Computed values

formula  symmetry  system  functional  E_vac − E_CBM [eV]
rhombohedral ordered AlAs0.5Sb0.5 (11-20)  R3m, No. 160  t_film = 6.3 Å  DFT-r2SCAN  4.9